According to RPBE//r2SCAN+rVV10, the etch step (*CH2)(*O)2SiF + CH3F(g) → (*O)2SiF2 + *CH2(CH3) (CH3F breaking the Si-C back bond; CH2 in place of one of the site's O neighbours) on hydroxylated α-cristobalite SiO₂(101) surface with a single-silanol density of 4.9 OH/nm² (simulation cell with a 1.63 nm² cross-section parallel to the surface) (remark: r2SCAN+rVV10 missed its lab check on barriers; the product probably lies well above its usual form) has a reverse barrier of 3.41 eV.